Computed values

PBEsol gives the band of the Hf-O stretch of OH bonded to Hf (mixed with the bend of OH bonded to Hf; the 3rd highest in wavenumber of 3 such; 2 modes per cell) at the reacting site before the step Hf-O-H* + SiCl4 → Hf-O-SiCl3* + HCl (earlier: HfCl4 binds at O-H and loses Cl as HCl, then H2O replaces the grafted group's Cl with OH, releasing HCl (three times)) on SiO2(101) (α-cristobalite, 4.9 single silanols/nm²) (1.6 nm² surface cell) (remark: such values missed their lab check in r2SCAN+rVV10) an intensity-weighted average harmonic wavenumber of 532 cm⁻¹.

PBEsol predicts that the band of the C-H stretch of CH3 bonded to N (the lower in wavenumber of 2 such; one mode per cell) at the reacting site after the step HfCp(NMe2)3 → Hf(C5H5)(NMe2)2* + NMe2* on adsorbate-free Si(100) with tilted dimers in a p(2×2) arrangement (1.2 nm² surface cell) (remark: the product may have lower forms) has a harmonic vibrational frequency of 2835 cm⁻¹.